V_S–F pair near the amorphous HfO₂/1L WS₂ heterointerface, 1.5 Å into the monolayer WS2 from interface 1; r2SCAN+rVV10 (remark: one site in one model; not checked against measurements); binding energy (positive if bound) relative to interstitial F 0.9 Å into the amorphous HfO2 (Fermi level at the VBM of monolayer WS2): 1.68 eV; binding energy (positive if bound) relative to interstitial F 0.9 Å into the amorphous HfO2 (Fermi level at mid-gap of monolayer WS2): -0.03 eV